Calculated properties

formula & symmetry & method & electronic DOS at the Fermi energy [per eV per atom] \\
\hline
ThB4 & P4/mbm & DFT-r2SCAN & 0.21 \\
ScMn6P4 & P-6m2 & DFT-r2SCAN & 0.41 \\
Ba2Au3Ge5 & Ibam & DFT-r2SCAN & 0.31 \\
La2Rh2Ag & P4/mbm & DFT-r2SCAN & 0.60 \\
InGa2Te4 & P-42m & r2SCAN+rVV10 & 0.37 \\
ordered Sr0.5Ca0.5SbAs & Pm & r2SCAN+rVV10 & 0.27 \\
Ti2CoCu & P4/mmm & DFT-r2SCAN & 0.50 \\
Zr3TiSn2 & Ibam & DFT-r2SCAN & 0.58 \\
HfV2Fe9 & R-3m & DFT-r2SCAN & 0.48 \\
BaCa2LaTe4 & P2/m & r2SCAN+rVV10 & 0.32 \\
La3MgBi5 & P6_3/mcm & r2SCAN+rVV10 & 0.57 \\
hcp Li & - & DFT-r2SCAN & 0.46 \\
BaBi5 & Cmmm & r2SCAN+rVV10 & 0.54 \\
Ni3PtSi4 & Pm & DFT-r2SCAN & 0.26 \\
ScRhSi & Pnma & DFT-r2SCAN & 0.35 \\
WCrB2 & I4_1md & DFT-r2SCAN & 0.46 \\